When VTiO$_{4}$ (No. 19) is calculated with r2SCAN+U, the net magnetic moment μ is 0.17 μ_B/atom. When LiMnPO$_{4}$·3H$_{2}$O (No. 159) is calculated with r2SCAN+U+rVV10 (remark: the magnetic order is undecided), the net magnetic moment μ is 0.00 μ_B/atom.